Calculated properties

L11 AgSbTe2, (10-14) slab; DFT (PBEsol); surface energy per unit area: 0.30 J/m²
rocksalt ScP (No. 225), (100) slab; r2SCAN+rVV10; surface energy per unit area: 1.01 J/m²
monoclinic MnBi8Lu7O32 (No. 5), (010) slab; r2SCAN meta-GGA; surface energy per unit area: 0.94 J/m²
hexagonal ReSc6Sb2 (No. 189), (10-10) slab; r2SCAN+rVV10; surface energy per unit area: 1.23 J/m²
B33 PtHf (No. 63), (111) slab; r2SCAN+rVV10; surface energy per unit area: 2.02 J/m²
monoclinic WV47N24 (No. 8), (11-1) slab; r2SCAN meta-GGA; surface energy per unit area: 2.83 J/m²
orthorhombic CoEr6Te2 (No. 38), (010) slab; r2SCAN+rVV10; surface energy per unit area: 0.88 J/m²
tetragonal Cd5TeS4 (No. 82), (120) slab; r2SCAN+rVV10; surface energy per unit area: 0.52 J/m²
orthorhombic AlCoV (No. 63), (131) slab; r2SCAN meta-GGA; surface energy per unit area: 2.36 J/m²
LiNi6Si4 (P-6m2), (30-31) surface, no spin; r2SCAN meta-GGA; surface energy per unit area: 1.64 J/m²
hexagonal Zr5Tm (No. 189), (21-31) slab; r2SCAN meta-GGA; surface energy per unit area: 1.72 J/m²
Zn16NbW7O32 (C2), (010) surface; r2SCAN+U; surface energy per unit area: 0.35 J/m²
rhombohedral La2N (No. 166), (10-14) slab; r2SCAN meta-GGA; surface energy per unit area: 0.68 J/m²
monoclinic IrInO4 (No. 13), (010) slab; r2SCAN+rVV10; surface energy per unit area: 1.46 J/m²
Ag2In2SiS6 (Cc), (010) surface; r2SCAN meta-GGA; surface energy per unit area: 0.39 J/m²
PtGe64 (R-3m), (02-21) surface; r2SCAN meta-GGA; surface energy per unit area: 1.07 J/m²